DFT results

When a (11-20)-oriented surface of rhombohedral Ga4BAs4Sb in R3m (5.9 Å film) is calculated with r²SCAN, the electron affinity χ is 4.5 eV.
We ran LDA on tetragonal Al2Fe25 in I4/mmm (middle pair) and found that its density of electronic states g(E) within roughly 0.4 eV on either side of the Fermi level is 1.263 states/eV per atom, its spin polarisation in the vicinity of the Fermi level is -4.89 %, its net spin magnetisation per cell is 56.44 Bohr magnetons and its maximum local spin moment is 2.313 Bohr magnetons.
When monoclinic Cu2ZrTeS2 in C2/m is calculated with r2SCAN-L, the calculated VBM–CBM gap is 0.3 eV.
When In substituting for Ge (site 2 of 3) in IrGe4 in P3121 (1 in 24) is calculated with PET-OMAD-S (machine-learned potential), the substitution energy is 0.5 eV.
We ran r²SCAN on a (010)-oriented surface of orthorhombic NbW4Mo in Amm2 (7.9 Å film) and found that its density of electronic states g(E) within roughly 0.2 eV on either side of the Fermi level is 0.746 states/eV per atom.
We ran LDA on BeZnSiGeAs4 in C2 (remark: doubtful: it includes the strain energy of another functional's geometry) and found that its ΔH_mix relative to BeZnSi2As4 (C2) and BeZnGe2As4 (C2) is 0.998 meV per atom.
We ran SCAN on the neutral Se self-interstitial in rhombohedral Y8P3Se4S in R-3m (32-atom cell) and found that its density of electronic states g(E) within roughly 0.4 eV on either side of the Fermi level is 0.308 states/eV per atom.
We ran optB86b-vdW on an I substitutional on Cl (site 1 of 2) in rhombohedral Ag2PbSnCl6 in R3 (1 in 24) (remark: doubtful: it includes the strain energy of another functional's geometry) and found that its substitution energy is 0.6 eV.
When the (100) surface of Sr2CuCrO3S in P4/nmm (9.7 Å film) is calculated with PBEsol, the ionization potential (IP) is 2.5 eV.
When a Zn substitutional on Pt in cubic LaPtCu4 in F-43m (1 in 4) is calculated with PBEsol, the density of electronic states g(E) within roughly 0.4 eV on either side of the Fermi level is 0.454 states/eV per atom.
When a neutral P vacancy (next to 4 In) in In3GaP3As in P3m1 (32-atom cell, from the pure elements) is calculated with r²SCAN (remark: doubtful), the defect formation energy is 2.7 eV.
When a Ge substitutional on Mo (site 1 of 2) in δ-MoN in P6_3mc (1 in 16) is calculated with r2SCAN-L, the density of electronic states g(E) within roughly 0.4 eV on either side of the Fermi level is 0.468 states/eV per atom.
When P substituting for Cu (site 2 of 2) in Cu3AsSe4 in I-42m (1 in 12) is calculated with vdW-DF3-opt2, the density of electronic states g(E) within roughly 0.4 eV on either side of the Fermi level is 0.424 states/eV per atom.
We ran PBEsol on a nanosheet of HfPbS2Te2 and found that its workfunction is 5.7 eV.
When tetragonal Ir3Ga2Al in P4/mmm is calculated with r²SCAN, the enthalpy of formation is -0.6 eV per atom.
When a (100)-oriented surface of tetragonal U2Pd2In in P4/mbm (3.7 Å film) is calculated with PET-OMat-S (machine-learned potential), the surface energy per unit area is 1.2 J m-2.
We ran DD-r2SCANH on a neutral vacancy on the Ag sublattice (5-fold site) in triclinic Ag3MnP2O8 in P-1 (42-atom cell) and found that its calculated largest spacing between adjacent energy levels near the Fermi level is 2.613 eV, its calculated HOMO-LUMO energy gap ΔEHL is 2.613 eV, its net spin magnetisation per cell is 11 Bohr magnetons and its maximum local spin moment is 3.532 Bohr magnetons.
We ran SevenNet-0 (machine-learned potential) on a neutral Au-on-Ca antisite in tetragonal Ca2Pd3AuGa4 in P-4m2 (30-atom cell, from the pure elements) and found that its defect formation energy is 2.1 eV.
When Ir8Co in I4/mmm is calculated with MACE-MPA-0 (machine-learned potential), the elastic stiffness constant C44 is 247.6 GPa, the ν_VRH is 0.270, the longitudinal acoustic velocity (polycrystalline average) is 5.721 km s⁻¹, the polycrystalline transverse sound velocity is 3.213 km s⁻¹ and the Debye temperature (elastic) is 440.6 K.
We ran HSE06 on a neutral Ba vacancy in Ba2Pd4SnSb3 in P-4m2 (30-atom cell, from the pure elements) (remark: doubtful: it includes the strain energy of another functional's geometry) and found that its defect formation energy is 4.0 eV.
When a (100)-oriented surface of orthorhombic Rh2O3 in Pbcn (10.8 Å film) is calculated with rev-vdW-DF2, the ionization potential (IP) is 4.9 eV.
We ran v2-sregTM on tetragonal ordered TiIn0.5Al0.5 in P4/mmm and found that its calculated VBM–CBM gap is 0.0 eV.
When the (11-20) surface of CaPtAs in P-6m2 (4.2 Å film) is calculated with LDA, the density of electronic states g(E) within roughly 0.2 eV on either side of the Fermi level is 0.513 states/eV per atom.
We ran HSE06 on tetragonal Zr2PdAl2 in P4/mbm (remark: doubtful: it includes the strain energy of another functional's geometry) and found that its enthalpy of formation is -0.7 eV per atom.
We ran PBEsol on a (100) surface slab of Y2Pd2In (about 8 Å thick) and found that its density of electronic states g(E) within roughly 0.2 eV on either side of the Fermi level is 0.649 states/eV per atom.
We ran PBEsol on rhombohedral Rb2SrSe2O8 in R-3m and found that its mean atomic volume is 16 Å3/atom.
When an As substitutional on Si in orthorhombic Ir2Si in Pnma (1 in 8) is calculated with r2SCAN+SOC, the density of electronic states g(E) within roughly 0.4 eV on either side of the Fermi level is 0.488 states/eV per atom.
We ran HSE06 on the (001) surface of MoSn2O6 in P42/mnm (4.9 Å film) (remark: doubtful) and found that its electron affinity χ is 5.4 eV.
We ran r²SCAN on monoclinic InB2NSb2 in Cm and found that its mean atomic volume is 18 Å3/atom.
We ran HSEsol on a (110)-oriented surface of tetragonal Nb3W4Mo in P4mm (6.7 Å film) and found that its calculated VBM–CBM gap is 0.0 eV.
When an In substitutional on Al (site 2 of 4) in trigonal NiCu5Al4 in P3m1 (8.33% In) is calculated with PBEsol, the a is 2.639 Å, the c-axis length is 22.61 Å, the mean dopant–neighbour distance over the 12 closest atoms is 3.206 Å and the per-atom volume change ΔV/V0 is 5.471 %.
We ran HSE06 on Cu2ZnSnS4 in I-42m and found that its conduction-band effective mass is 0.18 m0.